{"compound": "Ti3Ir2In3", "space_group": "P-62m", "system": "(10-10) surface, 12.6 Å film", "method": "r2SCAN+SOC", "computed band gap [eV]": 0.00}
{"compound": "Nb3W4Mo(110) surface", "space_group": "No. 99", "system": "film thickness 6.7 Å", "method": "DFT (PBEsol)", "computed band gap [eV]": 0.00}
{"compound": "NbRhAl2", "system": "(110) thin film, approximately 8 Å thick, indexed in the ordered unit cell, with Cu on the outermost Al sites", "method": "BLYP", "computed band gap [eV]": 0.00}
{"compound": "ScInZnSe3", "space_group": "P21/m", "method": "HSE06 hybrid DFT", "computed band gap [eV]": 1.54}
{"compound": "InSb2", "space_group": "No. 191", "method": "r2SCAN meta-GGA", "computed band gap [eV]": 0.00}
{"compound": "GaAl3P2Sb2(010) surface", "space_group": "No. 8", "system": "film thickness 6.2 Å", "method": "AM05", "computed band gap [eV]": 0.26}
{"compound": "In3LaY2Ga3", "space_group": "Amm2", "method": "HSE06 hybrid DFT", "computed band gap [eV]": 0.00}
{"compound": "TiAgZnIn", "space_group": "P4mm", "system": "(110) surface, 8.4 Å film", "method": "HSE06 hybrid DFT", "computed band gap [eV]": 0.00}